Calculated properties

amorphous InGaZnO₄, In atom (bonded to 6 O; to 5 O without the defect; 2.95 Å from the defect) at interstitial H (charge -1; as a hydroxyl; nearest metals Zn at 2.5 Å, Zn at 2.5 Å, Ga at 2.7 Å, In at 2.9 Å and Ga at 3.0 Å)
functional: LAK on r2SCAN geometries
remark: such values missed their lab check, which had only other elements; a learned potential made the glass; it may ionize in a larger cell; metals trap two of the electrons, and in HSE06 such forms are almost never as stable as charge +1
QCC C_Q for In-115: -218 MHz

clean In₂O₃(111) (bixbyite, space group Ia-3), Cl atom (in Cl3Hf; bonded to Hf, and to In of the surface) of the adsorbed product of the step HfCl4 → HfCl3* + Cl*, θ = 0.56 nm⁻²
functional: r2SCAN on r2SCAN+rVV10 geometries
remark: the product may have lower forms
Cl Bader charge (ground state): -0.69 e
net Bader charge of the core-ionized chlorine atom, core-hole charge included: 0.03 e
Bader electrons gained by the adsorbate upon core-hole creation (overestimates the charge transfer): 0.23

the aqueous cleavage of the Si-O bond of Si(OH)3-OH by HF2⁻ with NH4⁺, 3 further explicit waters, etchant at 1 mol/L, its parts already together, associative path
functional: PBE0-D3(BJ)/SMD//B3LYP-D4
remark: this method missed its lab check; the change with temperature is unreliable
log10(k_Eyring/s⁻¹) per bond at 80 °C with 1 mol/L pre-associated etchant: 4.3

SiMeCl3 adsorbed on bare Co(0001), coverage 1.19 per nm², reacted: split into SiCH3Cl (on Co) and 2 × Cl (on Co), 2 Si-Cl bonds opened
functional: rev-vdW-DF2
remark: the same calculation in r2SCAN+rVV10 missed its lab check; other products may be lower
energy change on reactive adsorption of the gas-phase molecule (negative if exothermic): -2.27 eV

NaCl-type MgO with 1 Be substituted for Mg per 16 formula units, (001) film clamped to the lattice of VN, space group Cm, pseudocubic axes a ≤ b, single domain at 0 K and fixed strain
functional: GGA-PBEsol
remark: not checked against measurements; r2SCAN+rVV10 misses the rise in permittivity seen in real (Be,Mg)O films
relative permittivity normal to the film between −1 and +1 MV/cm: 14.5
P_ind normal to the film (E = 1 MV/cm, stiffer sense): 1.19 μC cm⁻²
capacitive energy density at 1 MV/cm (E ⊥ film plane, stiffer bias direction): 0.59 J/cm³

bare Ru(0001) slab, C atom (in C10H24N3W; bonded to 3 H and N; one of 2 alike) of reacted W(NtBu)2(NMe2)2 (split into C10H24N3W (on Ru) and C2H6N (on Ru)), θ = 0.63 nm⁻²
functional: r2SCAN ΔSCF on r2SCAN+rVV10 geometries
remark: not checked against measurements; other products may be lower
core-level C 1s binding-energy shift (relative to C bonded to 3 H and N in gaseous W(NtBu)2(NMe2)2, after adding the adsorbate-free surface's work function): -0.32 eV
initial-state part of the C 1s shift (relative to C bonded to 3 H and N in gaseous W(NtBu)2(NMe2)2, after adding the adsorbate-free surface's work function): 1.57 eV
final-state (screening) part of the C 1s shift (relative to C bonded to 3 H and N in gaseous W(NtBu)2(NMe2)2, after adding the adsorbate-free surface's work function): -1.89 eV

MgO (Fm3̄m), S at the O position, defect charge of 0
functional: r²SCAN
Mg Bader charge averaged over 6 atoms located 2.3 Å from the center of the defect: 1.65 e
O Bader charge averaged over 10 atoms located 3.0 Å from the center of the defect: -1.67 e
Bader charge of one O atom 4.2 Å from the defect center: -1.67 e
O Bader charge averaged over 5 atoms located 4.3 Å from the center of the defect: -1.67 e

Si2N2O (Cmc21), vacancy of O next to a vacancy of O, charge +1, spin 1/2, about Cs symmetry, nucleus: O with 2 Si at 1.63 to 1.64 Å, 3.61 Å from the atom with the most spin, mean of 2 alike
functional: PBEsol on HSE06 geometries
remark: this charge is never the stable one
isotropic ¹⁷O HFCC: -4.12 MHz
uniaxial hyperfine constant b of the oxygen-17 nucleus (A∥ = a + 2b): -0.47 MHz
C_Q(¹⁷O): -5.28 MHz
net spin within the atom's Voronoi cell: 0.003 electrons

wurtzite ZnO (P63mc)
functional: r²SCAN
phonon band maximum for the 140-site supercell without the non-analytical correction (NAC): 584 cm⁻¹

amorphous SiO2 with 4.1 OH per nm², reaction O-H* + Ru(cymene)(chd) → O-Ru(cymene)(chd·H)* (Ru(cymene)(chd) = (1,3-cyclohexadiene)(p-cymene)ruthenium) at a full inhibitor layer of bis(dimethylamino)dimethylsilane (bound by SiMe2(NMe2)2 + H* → SiC4H12N* + C2H7N; 2.1 per nm²), less one molecule per cell,, 1.45 nm² cell, gas at 10 Pa
functional: transition-state theory on rev-vdW-DF2//r2SCAN+rVV10
remark: not checked against measurements; one patch of a glass that a learned potential made; the reference layer relaxed to a lower form; the slab has a lower form; with estimated vibrations
E_a(from adsorbed state, 250 °C) in the Arrhenius rate law: 0.89 eV
log10 k_fwd (k_fwd in s⁻¹, adsorbed reactant) at 250 °C: 3.4
common logarithm of the rate coefficient for the reverse process (per second) at 250 °C: 12.5
log10 of the forward rate per site in s⁻¹ at 250 °C, ignoring the reverse reaction: -4.3

m-HfO₂(001) on a-SiO₂, added Hf atom (bonded to 6 O at 1.96 to 2.55 Å; 1.0 Å into the amorphous SiO2 from the interface) at interstitial Hf (charge +2; 1.0 Å into the amorphous SiO2 from the interface) in a stack
functional: PBEsol ΔSCF on HSE06 geometries
remark: atoms' shifts narrowly missed their lab check; one small model of the interface; includes a wider rearrangement of the stack; atoms move off their sites; the frozen core made Hf's shifts 21% too large in test molecules; includes this model's interface dipole
Hf 4f XPS peak shift on the binding-energy scale, measured from the mean position inside the defect-free monoclinic-phase HfO₂: 1.14 eV
initial-state contribution to the Hf 4f core-level shift relative to the average line inside defect-free monoclinic HfO₂: 0.96 eV
final-state (screening) contribution to the Hf 4f binding-energy shift with respect to the mean peak position inside the monoclinic HfO₂ without the defect: 0.18 eV

solid MgCl₂ (R-3m), etch reaction MgCl2(s) + HBr(g) → MgClBr(g) + HCl(g)
functional: RPBE//r2SCAN+rVV10
remark: only r2SCAN+rVV10 has a lab check's verdict
overall reaction energy per atom removed: 1.44 eV

the reaction CH3CH2CHC* → CH3CHCHC* + H* on Si-terminated Mo3Si(110)
functional: optB88-vdW//rev-vdW-DF2
remark: the same calculation in rev-vdW-DF2 missed its lab check
forward activation barrier from the adsorbed reactant: 1.12 eV

atomic Cl adsorbed on fluorinated monoclinic HfO2(-111), with 18.3 F per nm², θ = 0.76 nm⁻²
functional: r2SCAN+rVV10
remark: not checked against measurements; the surface is metastable, as it has a lower form; a bond of the surface opens
electronic adsorption energy ΔE_ads, exothermic negative: -0.45 eV
binding energy relative to ½ Cl₂ (negative = more stable than ½ Cl₂): 0.86 eV

Ga-Zn-O in the amorphous phase (Ga:Zn at. ratio 1:2), Zn atom (neighbours O at 1.87, 1.94 and 1.95 Å; nearest metal Ga at 2.74 Å; 2.77 Å from the defect) at interstitial H (charge 0; as a hydroxyl; nearest metals Ga at 2.4 Å, Zn at 2.5 Å, Ga at 2.6 Å, Zn at 2.7 Å and Zn at 2.8 Å)
functional: r²SCAN
remark: not checked against measurements; a learned potential made the glass; the isotropic part lacks core polarization; this form is never the stable one in HSE06
isotropic ⁶⁷Zn hyperfine coupling constant: 72.1 MHz
⁶⁷Zn hyperfine coupling A_xx (smallest-magnitude principal value): 62.8 MHz
principal ⁶⁷Zn HFCC (middle in magnitude): 68.0 MHz
principal ⁶⁷Zn HFCC (largest in magnitude): 85.6 MHz

zincblende SiC, complex of O at the C position and a C monovacancy, 3C polytype, charge +1, spin 1/2, about Cs symmetry, nucleus: C with 4 Si at 1.87 to 2.02 Å, 3.42 Å from the atom with the most spin, mean of 2 alike
functional: HSE
¹³C hyperfine tensor eigenvalue with the smallest absolute value: 35.3 MHz
¹³C hyperfine principal value A_2 (intermediate in magnitude): 35.6 MHz
A(¹³C) principal value (largest in magnitude): 49.9 MHz
core spin-polarisation contribution to the ¹³C Fermi contact term: -4.66 MHz

MoOBr₂* → MoBr₂* + O* on Mo(111)
functional: rev-vdW-DF2
remark: this method missed its lab check
forward activation barrier from the adsorbed reactant: 0.50 eV

gas-phase unimolecular decomposition of the Ni(CO)₄ cation to the Ni(CO)₃ cation and neutral CO
functional: ωB97M-V//ωB97X-D3(BJ)
remark: not checked against measurements; unsure, as CCSD(T) disagrees; the double hybrid and the other functionals disagree; may be wrong, to judge by measurements
ΔE_diss(0 K): 0.80 eV

θ-Al₂O₃, O monovacancy, charge +1, spin 1/2, on the O site with 3 Al at a mean 1.83 Å, about Cs symmetry, nucleus: O with 4 Al at 1.84 to 1.99 Å, 4.19 Å from the atom with the most spin
functional: HSE
remark: this charge is never the stable one
¹⁷O principal hyperfine coupling constant (smallest in magnitude): -19.3 MHz
¹⁷O A-tensor eigenvalue of intermediate magnitude: -19.3 MHz
¹⁷O HFC principal value A_ii (greatest in magnitude): -29.1 MHz
core contribution to the ¹⁷O Fermi contact term: 2.11 MHz

cobalt–niobium neutral-atom pair in isolation, lowest-lying state found, unrestricted orbitals
functional: scalar-relativistic r2SCAN
number of unpaired electrons (n_α − n_β) at r = 0.25 Å: 0.00
number of unpaired electrons (n_α − n_β) at r = 0.3 Å: 0.00
number of unpaired electrons (n_α − n_β) at r = 0.35 Å: 0.00
number of unpaired electrons (n_α − n_β) at r = 0.4 Å: 0.00
number of unpaired electrons (n_α − n_β) at r = 0.45 Å: 0.00
number of unpaired electrons (n_α − n_β) at r = 0.5 Å: 0.00

wurtzite AlN, Al-on-N antisite defect, charge -1, spin 1/2, about Cs symmetry, nucleus: Al with 3 N at 1.87 to 1.91 Å and 1 Al at 2.27 Å, 2.27 Å from the atom with the most spin, mean of 2 alike
functional: r2SCAN on HSE06 geometries
remark: the isotropic part lacks core polarization
²⁷Al Fermi contact coupling A_iso: 225 MHz
²⁷Al dipolar hyperfine coupling b (A_∥ = a_iso + 2b): 22.3 MHz

substitutional nitrogen impurity (N_O) in an amorphous oxide of Ga and Zn in the atomic ratio 1:5, where the host O had bonds of 1.81 Å to Ga and 1.86 and 1.92 Å to Zn, Fermi level at the bottom of the conduction band, with respect to 1/2 N₂ and 1/2 O₂
functional: HISS
remark: a learned potential made the glass; not checked against measurements, and a related check on crystals missed; one site in one model
formation energy of the defect in the -1 charge state: 3.88 eV

bare β-Si3N4(0001), surface N atom (bonded to 3 Si; 0.4 Å below the adsorbate-free surface's top heavy atom; one of 2 alike) beside reacted WF6 (split into F4W (on N and Si) and 2 × F (on Si)), coverage 0.67 per nm²
functional: PBEsol ΔSCF on r2SCAN+rVV10 geometries
remark: its lab check passed, but had no case like this; the surface is metastable, as it has a lower form; other products may be lower
N 1s core-electron binding energy (CEBE) from the adsorbate-free substrate's vacuum level on a scale anchored to one measured line: 402.68 eV
N 1s relative binding energy (substrate line set to zero): -0.14 eV

Li₂Sb (P6̄2c), r2SCAN-relaxed structure
functional: HSE06 + Boltzmann transport with a constant mean free path
remark: the same calculation in r2SCAN missed its lab check; this method found a gap on its coarse mesh, which may be false; a component's sign depends on the scattering that is assumed; may not be converged; so anisotropic that a polycrystal's value can lie far from the mean
295 K ordinary Hall coeff. (low field, B along a, − for electrons, + for holes): 29.2 ×10⁻¹⁰ m³/C
low-field ordinary R_H (295 K, H ∥ c): -43.2 ×10⁻¹⁰ m³/C
ordinary Hall effect (OHE) coefficient averaged over orientations at 295 K (weak field, negative for electrons): 5.09 ×10⁻¹⁰ m³/C